First-principles data

| compound | system | theory | remark | result |
|---|---|---|---|---|
| gas-phase reaction SiCl3(CH2CH2CH3) + Si(NH2)4 → SiCl2(NH2)(CH2CH2CH3) + SiCl(NH2)3 | second reactant: a molecular model of an amino group; surface modeled: silicon nitride | ωB97X-D3(BJ) | - | r(Si–Cl) of the reacting bond in the first reactant 2.04 Å; Si–Cl Mayer bond order in the first reactant (reacting bond) 1.20; Hirshfeld charge q_Si in reactant 1 0.36 e; d(Si–N) of the reacting bond in the second reactant 1.72 Å; Mayer's bond order for the reacting silicon-nitrogen bond in the second-listed reactant 1.18; Hirshfeld charge at the Si center of the second reactant 0.46 e |
| gas-phase proton-transfer reaction SiCl4 + HI → SiCl3I + HCl | - | ωB97X-D3(BJ) | - | r(Si–Cl) of the reacting bond in the first reactant 2.02 Å; Si–Cl Mayer bond order in the first reactant (reacting bond) 1.25; Hirshfeld charge q_Si in reactant 1 0.34 e; d(H–I) of the reacting bond in the second reactant 1.61 Å; Mayer's bond order for the reacting hydrogen-iodine bond in the second-listed reactant 0.99 |
| saddle point of the gas-phase HfCl4 + c-(OSiH2OSiH2) → Hf(OSiH2OSiH2Cl)Cl3 reaction | singlet path; second reactant: a molecular model of a siloxane ring of two Si; surface modeled: silica | ωB97X-D3(BJ) | - | interatomic distance R(Si-Cl) of the incipient bond 2.28 Å; Mayer bond order of the incipient Si···Cl bond 0.71 |
| gaseous SiCl3Br | name: bromotrichlorosilane | ωB97X-D3(BJ) | - | Si–Cl distance (center to ligand) 2.019 Å; Si–Br interatomic distance 2.178 Å; angle Br-Si-Cl 110 deg; Cl–Si–Cl valence angle 109 deg |
| post-reaction complex of the ligand exchange MoCl5 + SiH(CH3)3 → MoHCl4 + SiCl(CH3)3 in the gas phase | doublet state | ωB97X-D3(BJ) | - | d(Si–Cl) for the bond formed by the reaction 2.13 Å; Si-Cl Mayer bond order (bond formed by the reaction) 0.89 |
| gas-phase ligand-exchange reaction SiH(CH3)3 + SiH2Cl2 → SiHCl(CH3)2 + SiH2ClCH3 | - | ωB97X-D3(BJ) | - | length of the newly formed Si–Cl bond in the first product 2.07 Å; Mayer bond order between the newly bonded Si and Cl atoms in the first product 1.10; first product's Hirshfeld charge on silicon 0.37 e; length of the newly formed Si–C bond in the second product 1.86 Å; MBO of the newly formed Si–C bond in product 2 1.13; Hirshfeld atomic charge of Si in the second reaction product 0.35 e |
| gaseous SiCl(OMe) | name: chloro(methoxo)silicon | ωB97X-D3(BJ) | - | Si–Cl interatomic distance 2.111 Å; Si–O interatomic distance 1.624 Å; angle Cl-Si-O 103 deg |
| pre-reactive complex in the gas-phase reaction of WCl5 with SiH(NH2)3 to give WHCl4 and SiCl(NH2)3 | doublet; second reactant: a molecular model of a hydride on nitride; surface modeled: silicon nitride | ωB97X-D3(BJ) | - | d(Si–Cl) for the bond formed by the reaction 3.33 Å; Si-Cl Mayer bond order (bond formed by the reaction) 0.05 |
| gaseous SiCl(OH)⁺ | doublet, cation of: chloro(hydroxo)silicon | ωB97X-D3(BJ) | - | Si–Cl interatomic distance 1.958 Å; Si–O interatomic distance 1.576 Å; angle Cl-Si-O 118 deg |
| third transition state in the aqueous cleavage of the Si-Cl bond of SiCl2(OH)-Cl by water | 3 further explicit waters, in pure water, associative path; at this point: Si-Cl breaks | B3LYP-D4/C-PCM | - | Si–Cl distance to the leaving group 2.521 Å; imaginary frequency magnitude 82 cm^-1 |
| gaseous SiCl2(OtBu)⁺ | singlet, cation of: (tert-butoxo)dichlorosilicon | ωB97X-D3(BJ) | - | Si–Cl distance (center to ligand) 1.957 Å; Si–O interatomic distance 1.543 Å; Cl–Si–Cl valence angle 117 deg; narrowest Cl–Si–O angle 118 deg; maximum Cl–Si–O valence angle 124 deg |
| gas-phase reaction SiCl3(CH2CH2CH3) + cyclo[OSiH2OSiH2OSiH2] → SiCl2(CH2CH2CH3)(OSiH2OSiH2OSiH2Cl) | second reactant: a molecular model of a siloxane ring of three Si; surface modeled: silica | ωB97X-D3(BJ) | - | interatomic distance of the former Si–Cl bond in the product 3.88 Å; Si–Cl Mayer bond order in the product (broken bond) 0.00; product Si-O bond length (bond formed by the reaction) 1.62 Å; Mayer bond index for the Si-O bond formed in the product 1.19; product Si-Cl bond length (bond formed by the reaction) 2.05 Å; Mayer bond index for the Si-Cl bond formed in the product 1.13 |
| gaseous SiClBr2I | name: dibromochloroiodosilane | ωB97X-D3(BJ) | - | Si–Cl interatomic distance 2.025 Å; Si–Br distance (center to ligand) 2.184 Å; Si–I interatomic distance 2.389 Å; Br–Si–Br valence angle 109 deg; angle Br-Si-Cl 109 deg; angle Br-Si-I 110 deg |
| gas-phase protonolysis TS for SiHCl3 + HI → SiHCl2I + HCl | via the spin-singlet route | ωB97X-D3(BJ) | - | bond-breaking Si···Cl distance 2.34 Å; breaking-bond Si-Cl MBO 0.66; bond-breaking H···I distance 2.08 Å; breaking-bond H-I MBO 0.30; interatomic distance R(Si-I) of the incipient bond 2.74 Å; Mayer bond order of the incipient Si···I bond 0.72 |
| transition state of the gas-phase reaction HfCpCl3 + Si(NH2)4 → Hf(NH2)CpCl2 + SiCl(NH2)3 | singlet path; second reactant: a molecular model of an amino group; surface modeled: silicon nitride | ωB97X-D3(BJ) | another of the model's groups binds in the highest saddle, which may lie too low | interatomic distance R(Si-Cl) of the incipient bond 3.25 Å; Mayer bond order of the incipient Si···Cl bond 0.13 |
| gaseous SiCl3(hmds) | hmds: bis(trimethylsilyl)amido | PBE0-D3(BJ) | - | Si-Cl bond distance, center to ligand 2.043 Å; Si-N bond distance, center to ligand 1.688 Å; IAO partial charge of the central Si atom 1.23 e; central-atom Si charge from Bader charge analysis 3.01 e |